{"compound": "Si(100)-(2×1) with the dangling bond of each dimer atom saturated by H", "system": "band of the Si-H stretch of SiH bonded to three Si (one mode per cell) at the reacting site before the step Si-H* + SiMe3(NMe2) → Si-SiMe3* + HNMe2, computational cell 1.2 nm² in area", "method": "r2SCAN+rVV10", "remark": "not checked against measurements; this method's intensities are noisy on Si and Ge, and weak ones by twofold or more", "infrared intensity per cell for polarization perpendicular to the surface [km/mol]": 17}